DFT results

hydroxylated m-HfO2(001) (7.6 bridging OH nm⁻²), etch step *Hf + *OH + HF(g) → *Hf-F + H2O(g) (HF turning OH into H2O), 1.06 nm² slab cell by r²SCAN+rVV10 (remark: not checked against measurements; the barrier may be largely the molecule's release from another site) → activation barrier (from the adsorbed state) 0.29 eV, transition-state energy (relative to the separated reactants) -0.50 eV, reverse barrier (from the adsorbed products) 0.40 eV
a-TiO2 (4.1 OH/nm²), reaction C5H13O2Si* + H2 → C5H14O2Si + H* at a full inhibitor layer of trimethoxy(propyl)silane (bound by Si(nPr)(OMe)3 + H* → SiC5H13O2* + CH4O; 2.0 per nm²), in-plane cell area 1.46 nm² by ωB97M-V//r²SCAN+rVV10 (remark: r2SCAN+rVV10 missed its lab check on layers' densities and losses; one patch of a glass that a learned potential made) → activation barrier (from the adsorbed state) 2.47 eV, transition-state energy (relative to the separated reactants) 2.33 eV, reaction energy (from the separated reactants to the adsorbed products) 1.31 eV, reaction energy (from the separated reactants to the separated products) 2.50 eV, reaction energy (from the separated reactants to the separated products, with the surface annealed) 2.44 eV, desorption energy of the gaseous product 1.19 eV
β-phase Si3N4(0001) with mixed surface termination, 6.0 NH2 plus 6.0 NH per nm², etch step (*N)2(*NH)Si(NH2) + H2O(g) → (*N)2(*NH)Si(OH) + NH3(g) (H2O replacing NH2), 1.50 nm² slab cell by ωB97M-V//r²SCAN+rVV10 with a CCSD(T) cluster correction (remark: r2SCAN+rVV10 missed its lab check on barriers) → activation barrier (from the adsorbed state) 1.71 eV, transition-state energy (relative to the separated reactants) 1.32 eV, reverse barrier (from the adsorbed products) 2.24 eV
otherwise hydrogen-covered (000-1) face of 4H-SiC with bilayer steps, reaction SiH3* + H* → SiH2* + H2(g) (elimination from an adsorbed fragment; the group's H leaves with the other site's H, and its Si atom bonds to that site) at an atom of a step's edge and a top atom bonded to it (Si-SiH3 and C-H), in-plane supercell area 2.62 nm² by HSE06-D3(BJ)//r²SCAN+rVV10 (remark: not checked against measurements) → activation barrier 3.83 eV, reverse barrier (from the adsorbed products) 1.73 eV
normal-density amorphous SiO2 generated by bond switching, reaction Si-O + NH3 → Si-NH2 + H-O of one molecule with one Si-O bond, on average for 3 bonds taken as representative by r²SCAN+rVV10 (remark: barely checked against measurements; the glass is a bond-switching model; probably about 0.2 eV too low, to judge by coupled cluster on molecules; at some sites the attacked bond doesn't fully break; at some sites it includes the molecule's move from another atom, where it may react more easily) → activation barrier (from the molecule's lowest state beside the bond) 2.07 eV
a-Si2N2O with NH2, OH and NH surface densities of 1.7, 3.4 and 3.4 nm⁻², reaction O-H* + Si2H6 → O-SiH3* + SiH4, in-plane cell area 1.18 nm² by rev-vdW-DF2//r²SCAN+rVV10 (remark: r2SCAN+rVV10 missed its lab check on barriers; its edge-sharing tetrahedra may be unusually reactive; one patch of a glass that a learned potential made; the slab has a lower form) → activation barrier (from the adsorbed state) 1.63 eV, transition-state energy (relative to the separated reactants) 1.21 eV
clean Si(001)-(2×1) under −3.0% biaxial strain, reaction Ge2H6(g) → GeH3* + GeH3* (dissociative adsorption; the two halves go to facing atoms of two dimer rows) at whichever two nearby dimer atoms give the lowest path (bare Si and bare Si), in-plane supercell area 2.22 nm² by HSE06-D3(BJ)//r²SCAN+rVV10 (remark: r2SCAN+rVV10 missed its lab check on barriers; a state with two lone dangling bonds may have a lower, spin-polarized form) → activation barrier (from the adsorbed state) 0.62 eV, transition-state energy (relative to the separated reactants) -0.30 eV, reverse barrier 1.89 eV, overall barrier (largest rise from any state to a later one) 0.62 eV
clean Cu(111), reaction Hf(MeCp)2Me(OMe) → C14H19HfO* + H* (by C-H scission; Hf(MeCp)2Me(OMe) = methoxo(methyl)bis(methylcyclopentadienyl)hafnium), in-plane cell area 1.48 nm² by optB88-vdW//r²SCAN+rVV10 (remark: r2SCAN+rVV10 missed its lab check on barriers) → activation barrier (from the adsorbed state) 1.42 eV, transition-state energy (relative to the separated reactants) 0.34 eV
clean Ru(0001), reaction Mo(MeCp)(CO)2(NO) → Mo(MeCp)(CO)(NO)* + CO* (Mo(MeCp)(CO)2(NO) = dicarbonyl(methylcyclopentadienyl)(nitrosyl)molybdenum), in-plane cell area 1.01 nm² by RPBE//r²SCAN+rVV10 (remark: r2SCAN+rVV10 missed its lab check on barriers; a structure isn't fully relaxed) → activation barrier (from the adsorbed state) 0.38 eV, transition-state energy (relative to the separated reactants) -1.21 eV
H-passivated Si(001)-(2×1) with one Ge atom immediately below the reaction site, reaction Si2H6(g) + H* → SiH3* + SiH4(g) (exchange with a surface group; the molecule's Si atom gives one of its own H atoms to the leaving group, and takes the surface's) at a surface Si atom, in-plane supercell area 2.36 nm² by RPBE//r²SCAN+rVV10 (remark: not checked against measurements) → activation barrier (from the adsorbed state) 1.55 eV, transition-state energy (relative to the separated reactants) 1.93 eV, reverse barrier (from the adsorbed products) 1.85 eV, overall barrier (largest rise from any state to a later one, desorption included) 1.93 eV
a-Al2O3 (7.2 OH/nm²), reaction C5HF6O2* + H* → Hhfac at a full inhibitor layer of hexafluoroacetylacetone (enol) (bound by Hhfac + OH* → C5HO2F6* + H2O; 2.7 per nm²), in-plane cell area 1.11 nm² by optB88-vdW//r²SCAN+rVV10 (remark: r2SCAN+rVV10 missed its lab check on layers' densities and losses; one patch of a glass that a learned potential made; the slab has a lower form) → activation barrier 1.08 eV, reaction energy (to the adsorbed products) 0.98 eV, reaction energy (to the separated products) 2.02 eV, desorption energy of the gaseous product 1.04 eV
non-crystalline Si4O5N2, reaction Si-N + NH3 → Si-NH2 + H-N of one molecule with one Si-N bond, single typical site: bond length 1.71 Å, Si under attack with 4 N neighbors, departing N with 3 Si neighbors and angles to the bond of 113° and 129° by r²SCAN on r²SCAN+rVV10 geometries (remark: barely checked against measurements; a learned potential made the glass; other bonds change too; probably about 0.2 eV too low, to judge by coupled cluster on molecules; includes the molecule's move from another atom, where it may react more easily; the attacked bond doesn't fully break) → activation barrier (from the molecule's lowest state beside the bond) 1.28 eV
H-passivated Si(001)-(2×1) with one Sn atom immediately below the reaction site, reaction H* + H* → H2(g) (recombinative desorption) at neighbouring atoms of two dimers in one row (Si-H and Si-H), in-plane supercell area 2.36 nm² by ωB97M-V//r²SCAN+rVV10 (remark: r2SCAN+rVV10 missed its lab check on barriers) → activation barrier 2.74 eV, reverse barrier (from the adsorbed products) 0.06 eV, overall barrier (largest rise from any state to a later one, desorption included) 2.74 eV
clean TiN(100) surface, reaction [C5H4N]* + Mo(PhEt)2 → [C5H4N]Mo(PhEt)* + PhEt (Mo(PhEt)2 = bis(ethylbenzene)molybdenum) at a full inhibitor layer of pyridine (bound by pyridine → C5H4N* + ½ H2; 4.5 per nm²), less one molecule per cell,, in-plane cell area 1.78 nm² by rev-vdW-DF2//r²SCAN+rVV10 (remark: not checked against measurements; from a constrained structure, not a true saddle) → activation barrier (from the adsorbed state) 2.64 eV
Ge(001)-(2×1):H, reaction SiH2Cl2(g) + H* → SiH2Cl* + HCl(g) (exchange with a surface group; the two bonds swap partners) at a surface Ge atom, in-plane supercell area 2.56 nm² by ωB97M-V//r²SCAN+rVV10 with a CCSD(T) cluster correction (remark: not checked against measurements) → activation barrier (from the adsorbed state) 1.97 eV, transition-state energy (relative to the separated reactants) 1.61 eV, reverse barrier (from the adsorbed products) 1.39 eV, overall barrier (largest rise from any state to a later one, desorption included) 1.97 eV
clean Co(0001), reaction Ru(dmbd)(CO)3 → C9H9O3Ru* + H* (by C-H scission; Ru(dmbd)(CO)3 = tricarbonyl(2,3-dimethylbutadiene)ruthenium), in-plane cell area 0.84 nm² by optB88-vdW//r²SCAN+rVV10 (remark: r2SCAN+rVV10 missed its lab check on barriers; crowded by its periodic images) → activation barrier (from the adsorbed state) 0.56 eV, transition-state energy (relative to the separated reactants) -1.86 eV
clean Si0.25Ge0.75(001)-2×1, strained to the lattice of Si (−3.0%), reaction GeH4(g) → GeH3* + H* (dissociative adsorption) at the two atoms of one dimer (bare Si and bare Si), 2.36 nm² cell by r²SCAN+rVV10 (remark: this method missed its lab check on barriers; one random arrangement of the alloy; other bonds change too; the saddle covers only part of the step) → activation barrier (from the adsorbed state) 0.42 eV, transition-state energy (relative to the separated reactants) 0.00 eV
bare NiSi(010) slab cut from the Pnma cell with b as its shortest edge, reaction BuSH → SBu* + H* (by S-H scission; BuSH = butanethiol), in-plane cell area 1.13 nm² by r²SCAN+rVV10 (remark: this method missed its lab check on barriers; the slab has a lower form) → activation barrier (from the adsorbed state) 0.08 eV, transition-state energy (relative to the separated reactants) -1.28 eV
Cu2O(100) with 5.6 bridging OH per nm² (a model of copper's native oxide), reaction H2 → H* + H*, 1.43 nm² cell by HSE06-D3(BJ)//r²SCAN+rVV10 (remark: r2SCAN+rVV10 missed its lab check on barriers; a higher saddle may lie on the way; a lower path may exist) → activation barrier (from the adsorbed state) 1.58 eV, transition-state energy (relative to the separated reactants) 1.48 eV
clean GaAs(001)-c(4×4)α surface, reaction Al(CH3)3(g) → Al(CH3)2* + CH3* (dissociative adsorption; Al(CH3)2 goes to the As atom and CH3 to the Ga atom) at the two atoms of one dimer (bare Ga and bare As), site: central dimer of a block, cell area: 1.28 nm² by rev-vdW-DF2//r²SCAN+rVV10 (remark: r2SCAN+rVV10 missed its lab check on barriers) → activation barrier (from the adsorbed state) 0.05 eV, transition-state energy (relative to the separated reactants) -0.65 eV, reverse barrier 0.38 eV, overall barrier (largest rise from any state to a later one) 0.05 eV
AlF3/α-AlF3(01-12) with one AlF3 unit added, ligand transfer F* + AlCl(CH3)2 → CH3* + AlFCl(CH3), which hands CH3 to the added Al atom (originally bonded to 5 F), 1.92 nm² slab cell by rev-vdW-DF2//r²SCAN+rVV10 (remark: r2SCAN+rVV10 missed its lab check on barriers; a higher saddle may lie on the way; the barrier may be largely the molecule's release from another site) → activation barrier (from the adsorbed state) 1.81 eV, transition-state energy (relative to the separated reactants) -0.15 eV, reverse barrier (from the adsorbed products) 0.25 eV, overall barrier (largest rise from any state to a later one, desorption included) 1.81 eV
bare Si(001)-2×1 surface, reaction SiH4(g) → SiH3* + H* (dissociative adsorption; SiH3 goes to the Si atom and H to the Ga atom) at the two atoms of one dimer (bare Si and bare Ga), in-plane supercell area 2.36 nm² by r²SCAN+rVV10 (remark: this method missed its lab check on barriers; a lower path may exist) → activation barrier (from the adsorbed state) 0.68 eV, transition-state energy (relative to the separated reactants) 0.24 eV, reverse barrier 1.55 eV, overall barrier (largest rise from any state to a later one) 0.68 eV
a-SiN:H with 20 at.% H (Si44N62H26 model), reaction Si-H + HF → Si-F + H2 of one molecule with one Si-H bond, one typical 1.47 Å bond, first coordination shell of the target Si: 1 × H at 1.47 Å and 3 × N at 1.72, 1.75, 1.85 Å, leaving H 1-fold coordinated by Si by rev-vdW-DF2 on r²SCAN+rVV10 geometries (remark: barely checked against measurements; the glass is a bond-switching model; other bonds change too; probably about 0.2 eV too low, to judge by coupled cluster on molecules) → activation barrier (from the molecule's lowest state beside the bond) 1.20 eV
fluorinated β-Ga2O3(010), with 2.9 terminal F and 8.7 bridging F per nm², etch step HF(g) → F (on 1 Ga) + H (on 1 O) (HF splitting its H-F bond, starting over Ga and O), A_cell = 1.37 nm² by HSE06-D3(BJ)//r²SCAN+rVV10 (remark: not checked against measurements; a higher saddle may lie on the way; the surface is metastable, as it has a lower form) → activation barrier (from the adsorbed state) 1.07 eV, transition-state energy (relative to the separated reactants) -0.11 eV, reverse barrier 0.27 eV